First-principles data

Task: estimate the r2SCAN+rVV10 result for O$_{2}$ on GaAs(100) (2×2) with As dimers each bearing a single H (undissociated, 0.78 molecules/nm²) (remark: a bond of the surface opens).
Answer: shortest interfacial O-Ga bond, adsorbate O to substrate Ga 1.91 Å, shortest interfacial O-As bond, adsorbate O to substrate As 1.91 Å and largest change in oxygen-oxygen bond length on adsorption 0.265 Å